When a (110) slab of ordered Hf₀.₅Zr₀.₅O₂ (I4₁/amd) (3.6 Å thin film) is calculated with HSE12s, the computed band gap is 5.28 eV.
We ran HISS on Nb₄BC₇ (P6̄m2) and found that its computed band gap is 0.00 eV.